* product-complex minimum on the gas-phase potential energy surface for the protolysis IrF$_6$ + CH$_3$CH$_2$OH → Ir(CH$_3$CH$_2$O)F$_5$ + HF, quartet state: PW6B95-D3(BJ)//ωB97X-D3(BJ) (remark: not checked against measurements; strong spin-orbit coupling is left out) H(298 K) − ΣH(free reactants, 298 K) -96.4 kJ mol⁻¹
* WO$_3$ (space group P2$_1$/c), Br-for-O substitution, Wyckoff 4e, CN = 2 (W), ⟨d⟩ = 1.97 Å, best-case growth for incorporation, μ − μ(element) = -1.08 eV for Br and -2.3 eV for O: r2SCAN with HSE06 band edges (remark: not checked against measurements) energy of formation for net charge +3 with the electron chemical potential at the VBM -3.23 eV, energy of formation for net charge +2 with the electron chemical potential at the VBM -1.41 eV, energy of formation for net charge +1 with the electron chemical potential at the VBM -0.51 eV, E$_{form}$ (E$_F$ at midgap) 1.04 eV
* alpha-Al$_2$O$_3$, Ca-for-Al substitution paired with a Zr-for-Al substitution, charge -1, spin 1/2, about C3 symmetry, nucleus: O with 4 Al at 1.86 to 1.98 Å, 3.42 Å from the atom with the most spin, mean of 3 alike: DD-PBE0 on HSE06 geometries a$_{iso}$(¹⁷O) -4.00 MHz, ¹⁷O anisotropic HFCC A$_{aniso}$ (A∥ = A$_{iso}$ + 2A_aniso) -0.71 MHz, ¹⁷O C$_Q$ 2.25 MHz, integrated spin magnetization in the atom's Voronoi volume 0.011 electrons
* hexagonal La$_2$O$_3$ (space group P-3m1), Y-for-La substitution, charge +1, spin 1/2, about C1 symmetry, nucleus: Y with 7 O at 2.19 to 2.92 Å, part of the defect, 2.92 Å from the atom with the most spin: DFT-HSE06 (remark: the isotropic part lacks core polarization) A$_{iso}$(⁸⁹Y) 5.55 MHz, axial component b of the ⁸⁹Y hyperfine tensor (where A∥ = a + 2b) -0.32 MHz
* amorphous In-Zn oxide (In:Zn = 5:1), O atom (bonded to 4 In; 3.91 Å from the defect) at interstitial H (charge -1; as a hydroxyl; nearest metals Zn at 2.5 Å, Zn at 2.6 Å, In at 2.7 Å, In at 2.7 Å and In at 2.8 Å): DFT-r2SCAN (remark: such values missed their lab check; a learned potential made the glass; it may ionize in a larger cell; metals trap two of the electrons, and in HSE06 such forms are almost never as stable as charge +1) ¹⁷O QCC (C_Q) 2.41 MHz, η$_Q$ 0.63
* near-interface Ta_Hf in an a-HfO$_2$/a-SiO$_2$ stack, 0.1 Å from interface 2 in a-HfO$_2$, coordinated by 7 O: DFT-HSE06 (remark: one site in one model) net spin moment, q = -1 0.00 μB, d(Ta–O), shortest bond of the Ta atom, q = -1 1.912 Å, intrinsic atomic orbital (IAO) partial charge of Ta in charge state -1 1.75 e
* zinc-blende GaAs (space group F-43m), F-for-As substitution, total spin moment of 1 μB in the +1 charge state and 0 μB in the 0 charge state: HISS (remark: one charge is never the lowest (negative U); it has rearranged away from the named sites; from an extrapolated curve; such values missed their lab check) reorganisation energy λ for q = +1, starting at the q = 0 equilibrium geometry 0.99 eV
* freestanding rutile-type TiO$_2$ (P42/mnm) nanosheet with (110) faces and a thickness of 6 cation layers, 2×1, bare, 2 Gd for Ti and 1 O vacancy per cell (38 Å²), dopants in the cation layer just beneath the outermost one: r2SCAN on r2SCAN+rVV10 geometries (remark: the same calculation in r2SCAN+rVV10 missed its lab check) ΔE$_{seg}$ with respect to the film centre (negative favours segregation) -0.251 eV per Gd
* m-HfO$_2$, Ba-for-Hf substitution paired with interstitial Li, charge 0, spin 1/2, about C1 symmetry, nucleus: Hf with 7 O at 2.00 to 2.35 Å, 2.13 Å from the atom with the most spin: DD-PBE0 on HSE06 geometries (remark: this charge is never the stable one) integrated spin magnetization in the atom's Voronoi volume -0.003 electrons
* N on O's site near the interface of amorphous HfO2 on amorphous InGaZn4O7, 5.5 Å into the amorphous HfO2 from interface 2, at a site bonded to 4 Hf: DFT-HSE06 (remark: one site in one model; includes a wider rearrangement of the stack; not converged with the cell's size; this method missed its lab check; includes rebonding) configuration-coordinate difference ΔQ between the +4 and -1 charge states 46.6 amu^½ Å
* silicon vacancy (V_Si) in the vicinity of the Si(001)-Al$_2$O$_3$ interface, 4.6 Å into the Si from interface 2, the lower (001) face of Si against Al2O3, at a site bonded to 4 Si: DFT-HSE06 (remark: one site in one model; a nearby site is lower; a lower state of another sort isn't counted; this method missed its lab check; includes rebonding) vertical charge transition level above the Si VBM (charge 0 → -1) 1.10 eV, structural relaxation energy after vertical charging, q = 0 to q = -1 0.31 eV, vertical charge transition level above the Si VBM (charge -1 → 0) 0.48 eV, structural relaxation energy after vertical charging, q = -1 to q = 0 0.31 eV, configuration-coordinate difference ΔQ between the 0 and -1 charge states 4.8 amu^½ Å
* reaction ScCp3(g) + 3/2 [AlI3]2(g) + 6 H2(g) → Al3Sc(s) + 3 CpH(g) + 9 HI(g): r2SCAN+rVV10//rev-vdW-DF2 (remark: this method missed its lab check, putting depositions too far uphill) ΔE$_{rxn}$ (electronic) 11.89 eV, reaction free energy ΔG(T = 200 °C, p$_i$ = 1 bar for each gas) 8.90 eV, reaction free energy ΔG(T = 300 °C, p$_i$ = 1 bar for each gas) 8.31 eV, reaction free energy ΔG(T = 400 °C, p$_i$ = 1 bar for each gas) 7.75 eV